DFT results

With PET-OMat-S (machine-learned potential), we obtain for Co2Ni2In2BiSb (Pm) (2 + 2 superlattice) a volume of 17.8 Å³ per atom.
With optPBE-vdW, we obtain for CoNb2 (I4/mcm) a calculated band gap of 0.00 eV.
With SevenNet-0 (machine-learned potential), we obtain for Ba2GaNbO6 (Fm-3m) a volume of 13.7 Å³ per atom.
Calculations on GeIr (Pnma) with r2SCAN yield a density of states within about 0.4 eV of the Fermi level of 0.487 states/eV per atom.
With PET-OMat-S (machine-learned potential), we obtain for CoCr4Rh (F-43m) (superlattice, 1/1 stacking) an elastic Debye temperature of 490.0 K.
Calculations on Ni2Sn3 (P-3m1) with PBEsol+DMFT yield a largest lasting moment of a d shell in the paramagnet of 0.055 μB, a largest instantaneous moment of a d shell of 0.948 μB and a mass enhancement of the quasiparticles of 1.173.
Calculations on Ni3Pd3V2 (Pmmm) (superlattice, 1/1 stacking) with PET-OMat-S (machine-learned potential) yield a shear modulus (Hill average) of 84.56 GPa, a Young's modulus (Hill average) of 221.0 GPa, a Poisson's ratio (Hill average) of 0.307, a longitudinal speed of sound in a polycrystal of 5.638 km/s, a transverse speed of sound in a polycrystal of 2.976 km/s and an elastic Debye temperature of 421.4 K.
With LDA, we obtain for a sheet of Te2Se (two layers, parallel, Te over Se) (remark: doubtful) an electron affinity of 5.43 eV.